First-principles data

Calculations on the thallium indium fluoride TlIn$_3$F$_{10}$ (space group Pmma) with r2SCAN yield an occupation n_6s per Tl atom of 1.9, a VBM-referenced center of mass of the occupied Tl 6s partial DOS of -1.22 eV, an occupation n_6p per Tl atom of 0.4, a VBM-referenced center of mass of the occupied Tl 6p partial DOS of -2.51 eV, an occupation n_5s per In atom of 0.4 and a VBM-referenced center of mass of the occupied In 5s partial DOS of -5.25 eV. Calculations on the barium phosphide Ba$_3$P$_2$ (space group I-42d) with r2SCAN+rVV10 yield a stiffness matrix element C$_{11}$ of 64.2 GPa, a stiffness matrix element C$_{12}$ of 13.9 GPa, a stiffness matrix element C$_{13}$ of 15.2 GPa, a stiffness matrix element C$_{33}$ of 64.3 GPa, a stiffness matrix element C$_{44}$ of 16.2 GPa and a stiffness matrix element C$_{66}$ of 13.5 GPa.